Calculated properties

r²SCAN run on Cu2 Pd1 Sc4 Zn1 (space group R3̄m) finished: 11 component of the elastic stiffness tensor in Voigt notation = 163 GPa, 12 component of the elastic stiffness tensor in Voigt notation = 69.2 GPa, 13 component of the elastic stiffness tensor in Voigt notation = 60.0 GPa, 33 component of the elastic stiffness tensor in Voigt notation = 172 GPa, 44 component of the elastic stiffness tensor in Voigt notation = 40.5 GPa, 14 component of the elastic stiffness tensor in Voigt notation = -9.8 GPa
r²SCAN run on Al4 Cu1 Rh1 Sc2 (space group Amm2) (remark: metallic, and in good metals electrons carry most of the heat) finished: K/μ = 1.72, longitudinal speed of sound = 6.63 km/s, transverse elastic wave velocity vt = 3.79 km/s, average sound speed v_avg = 4.21 km/s, T_Debye = 491 K, κL,min = 1.2 W/(m K)